{"compound": "Pd8Mn", "space_group": "I4/mmm", "system": "nonmagnetic calculation", "method": "r2SCAN meta-GGA", "density of states within about 0.4 eV of the Fermi level [states/eV per atom]": 1.629}
{"compound": "Os5Sn2Si", "space_group": "I4/mmm", "method": "BEEF-vdW", "remark": "doubtful: the average over energy may be far from the value at the Fermi level itself, and can even change the other way", "density of states within about 0.4 eV of the Fermi level [states/eV per atom]": 0.717}